{"formula": "rhombohedral Sr7Ga20O34Cl6", "sg": "R-3", "xc": "DFT-r2SCAN", "calculated minimum direct band gap [eV]": 3.39, "calculated band gap with SOC [eV]": 3.17}
{"formula": "triclinic ScMoSbO6", "sg": "P-1", "xc": "DFT-r2SCAN", "calculated minimum direct band gap [eV]": 2.25}
{"formula": "trigonal LiSc2O2N", "sg": "P-3m1", "xc": "DFT-HSE06", "calculated minimum direct band gap [eV]": 4.15}
{"formula": "BeMn2F6", "sg": "I41/acd", "xc": "r2SCAN+U", "calculated minimum direct band gap [eV]": 5.07}
{"formula": "HgCdO2", "sg": "C2/m", "xc": "DFT-HSE06", "calculated minimum direct band gap [eV]": 1.99}
{"formula": "rhombohedral AgSnBr3", "sg": "R3c", "xc": "DFT-HSE06", "calculated minimum direct band gap [eV]": 3.21}
{"formula": "rhombohedral ordered Sn0.25Ge0.25Si0.5", "sg": "R32", "case": "spin polarization neglected", "xc": "DFT-r2SCAN", "calculated minimum direct band gap [eV]": 0.17}
{"formula": "triclinic Cu5InSe4", "sg": "P1", "xc": "r2SCAN+rVV10", "calculated minimum direct band gap [eV]": 0.12}
{"formula": "CuTi2SbO6", "sg": "P-1", "xc": "r2SCAN+rVV10", "calculated minimum direct band gap [eV]": 1.24}
{"formula": "orthorhombic Li3MnO4 (lithium manganate(V))", "sg": "Pmn21", "xc": "DFT-r2SCAN", "calculated minimum direct band gap [eV]": 2.20}
{"formula": "monoclinic As2TeSeS", "sg": "Cc", "xc": "optB86b-vdW", "calculated minimum direct band gap [eV]": 0.79}
{"formula": "GeTcO4", "sg": "I41md", "xc": "DFT-HSE06", "calculated minimum direct band gap [eV]": 2.13, "volumetric mass density [g/cc]": 6.39, "E_hull (compound itself excluded from the hull) [meV atom⁻¹]": 24}
{"formula": "orthorhombic SrFeN", "sg": "Cmcm", "xc": "DFT-HSE06", "calculated minimum direct band gap [eV]": 0.83}
{"formula": "monoclinic AlGe3N5", "sg": "C2/m", "xc": "DFT-r2SCAN", "calculated minimum direct band gap [eV]": 1.81}
{"formula": "triclinic ErNi2ScO5", "sg": "P-1", "xc": "r2SCAN+U", "remark": "4f levels left out", "calculated minimum direct band gap [eV]": 2.94}
{"formula": "triclinic Sc2GeSe5", "sg": "P1", "xc": "r2SCAN+rVV10", "calculated minimum direct band gap [eV]": 0.99}
{"formula": "triclinic ordered Cr2Se0.5S2.5", "sg": "P1", "xc": "DFT-HSE06", "calculated minimum direct band gap [eV]": 1.29}
{"formula": "cubic Zn2Co3ReAsS7", "sg": "P-43m", "xc": "DFT-HSE06", "calculated minimum direct band gap [eV]": 1.46, "calculated band gap with SOC [eV]": 1.12}
{"formula": "AsN", "sg": "P213", "xc": "DFT-r2SCAN", "calculated minimum direct band gap [eV]": 2.78}
{"formula": "monoclinic Ba2Zr3S8", "sg": "C2/m", "xc": "DFT-HSE06", "calculated minimum direct band gap [eV]": 2.52}
{"formula": "Bi2RuO5", "sg": "P1", "xc": "r2SCAN+rVV10", "calculated minimum direct band gap [eV]": 0.19}
{"formula": "trigonal Ca2SnI3", "sg": "P-3m1", "xc": "DFT-HSE06", "calculated minimum direct band gap [eV]": 1.39, "calculated band gap with SOC [eV]": 1.08}
{"formula": "hexagonal BaFe2O4 (barium monoferrite)", "sg": "P63", "xc": "DFT-HSE06", "calculated minimum direct band gap [eV]": 4.62}
{"formula": "rhombohedral KBi2ScTiOs2O12", "sg": "R3", "xc": "DFT-HSE06", "calculated minimum direct band gap [eV]": 1.78, "volumetric mass density [g/cc]": 7.57, "E_hull (compound itself excluded from the hull) [meV atom⁻¹]": 93}
{"formula": "orthorhombic GaRuNbO6", "sg": "Pnc2", "xc": "DFT-r2SCAN", "calculated minimum direct band gap [eV]": 0.45}
{"formula": "Na4HgS3", "sg": "Amm2", "xc": "HSEsol", "calculated minimum direct band gap [eV]": 3.35, "volumetric mass density [g/cc]": 3.05, "E_hull (compound itself excluded from the hull) [meV atom⁻¹]": 61}
{"formula": "trigonal Cs3(TeO3)Cl", "sg": "P3m1", "xc": "r2SCANh", "calculated minimum direct band gap [eV]": 5.08, "calculated band gap with SOC [eV]": 4.87, "volumetric mass density [g/cc]": 3.72, "E_hull (compound itself excluded from the hull) [meV atom⁻¹]": 90}
{"formula": "SrY2NiO5", "sg": "P4/mbm", "xc": "r2SCAN+U", "calculated minimum direct band gap [eV]": 3.02}
{"formula": "rhombohedral BiTe3", "sg": "R-3m", "xc": "DFT-HSE06", "calculated minimum direct band gap [eV]": 0.71}
{"formula": "ZnBeWMoN4", "sg": "R3m", "xc": "DFT-HSE06", "calculated minimum direct band gap [eV]": 1.21}
{"formula": "SrNbVO6", "sg": "P-1", "xc": "DFT-r2SCAN", "calculated minimum direct band gap [eV]": 3.12}
{"formula": "rhombohedral LiInTe2 (lithium indium telluride)", "sg": "R-3m", "experiment": "LiInTe2 (tetragonal, I-42d): band gap = 1.5 eV (direct)", "xc": "DFT-HSE06", "calculated minimum direct band gap [eV]": 0.55}